DFT results

With r2SCAN with HSE06 band edges, we obtain for Yb on Ga2AsP(001) (remark: this method failed a lab check: a barrier's change between two contacts on one III–V crystal; this method failed a lab check: a barrier's change between two nitrides or other such compounds on Si or Ge) an n-type Schottky barrier of 0.53 eV and a p-type Schottky barrier of 1.28 eV.
Calculations on cubic HfN(100)/low-BaSi2O5(100) with r2SCAN+rVV10 with HSE06 band edges (remark: this method failed a lab check: a barrier's change between two metals on one substrate) yield an n-type Schottky barrier of 0.28 eV and a p-type Schottky barrier of 6.40 eV.
Calculations on VN on AlGaAs2(001) with r2SCAN with HSE06 band edges (remark: this method failed a lab check: a barrier's change between two contacts on one III–V crystal; this method failed a lab check: a barrier's change between two nitrides or other such compounds on Si or Ge) yield an n-type Schottky barrier of 1.23 eV and a p-type Schottky barrier of 0.51 eV.
With r2SCAN+rVV10 with HSE06 band edges, we obtain for orthorhombic FeAl6(111)/orthorhombic Si2CN4(100) (remark: this method failed a lab check: a barrier's change between two metals on one substrate) an n-type Schottky barrier of 2.95 eV and a p-type Schottky barrier of 2.82 eV.